Within transition-state theory on r2SCAN+rVV10, the reaction AsH3(g) + Cl* → AsH2* + HCl(g) (exchange with a surface group; the two bonds swap partners) at a surface Si atom on Cl-passivated Si(111) (in-plane supercell area of 1.15 nm²) (remark: not checked against measurements) is found to have a log10 of the pseudo-first-order rate constant (s⁻¹) for reaction of a free site with the gas at 1 Torr and 400 °C of -15.8, a log10 of the pseudo-first-order rate constant (s⁻¹) for reaction of a free site with the gas at 1 Torr and 600 °C of -11.6, a log10 of the pseudo-first-order rate constant (s⁻¹) for reaction of a free site with the gas at 1 Torr and 800 °C of -9.0 and a log10 of the pseudo-first-order rate constant (s⁻¹) for reaction of a free site with the gas at 1 Torr and 1000 °C of -7.2. The reaction O-Hf(C5H5)(NMe2)2* + H2O → O-Hf(NMe2)2(OH)* + CpH (co-reactant's ligand exchange; following O-H* + HfCp(NMe2)3 → O-Hf(C5H5)(NMe2)2* + HNMe2; the grafted Hf is bonded to one O of the surface) on α-cristobalite SiO2(101) with 4.9 single silanols per nm² (1.63 nm² cell) was studied in transition-state theory on HSE06-D3(BJ)//r2SCAN+rVV10 (remark: r2SCAN+rVV10 missed its lab check on barriers; a higher saddle may lie on the way), where its log10 of the gas-surface reaction rate in s⁻¹ per free site at a reactant gas pressure of 1 Torr and 100 °C equals -2.2, its log10 of the gas-surface reaction rate in s⁻¹ per free site at a reactant gas pressure of 1 Torr and 200 °C equals -1.2, its log10 of the gas-surface reaction rate in s⁻¹ per free site at a reactant gas pressure of 1 Torr and 300 °C equals -0.6, its log10 of the gas-surface reaction rate in s⁻¹ per free site at a reactant gas pressure of 1 Torr and 400 °C equals -0.1, its log10 k (s⁻¹) for barrier crossing from the adsorbed state, 100 °C equals -0.6 and its log10 k (s⁻¹) for barrier crossing from the adsorbed state, 200 °C equals 2.3. The etch step (*Si)2(*SiH)GeH + H2O(g) → (*Si)2GeH(OH) + *SiH2 (H2O breaking the Ge-Si dimer bond) on Si0.5Ge0.5(100)-2×1 capped with one H per dimer atom (initial bond lengths at one Ge site: Ge–H 1.54 Å, Ge–Si 2.40, 2.41, 2.44 Å, cell area 1.22 nm²) was studied in transition-state theory on HSE06-D3(BJ)//r2SCAN+rVV10 (remark: r2SCAN+rVV10 missed its lab check on barriers; one random arrangement of the alloy), where its log10 of the rate of passing over the activation barrier in s⁻¹ per available site, gas reactant at 1 Torr, 25 °C equals -20.3, its log10 of the rate of passing over the activation barrier in s⁻¹ per available site, gas reactant at 1 Torr, 250 °C equals -10.3, its log10 of the rate of passing over the activation barrier in s⁻¹ per available site, gas reactant at 1 Torr, 600 °C equals -4.9, its log10 k (k in s⁻¹) at 25 °C, starting from the adsorbed state equals -14.3 and its log10 k (k in s⁻¹) at 250 °C, starting from the adsorbed state equals -3.1.